Calculated properties

1. CdHgS2 (F-43m): PBEsol E_form -0.43 eV atom⁻¹
2. tetragonal lead titanium tantalum oxide Pb2TiTaO6 (P4/mmm, tetragonal): r²SCAN (remark: doubtful: it includes the strain energy of another functional's geometry) E_form -2.48 eV atom⁻¹